{"compound": "BGaIn2P4", "space_group": "Cm", "system": "4 GPa", "method": "PBEsol", "remark": "doubtful: the gap is so narrow that the bands may be crossed or inverted", "theoretical smallest direct gap [eV]": 0.131}
{"compound": "wurtzite BeSe", "method": "GW (G0W0 from PBE)", "theoretical band gap [eV]": 4.4, "experiment": "BeSe (F-43m): band gap 4.0 eV"}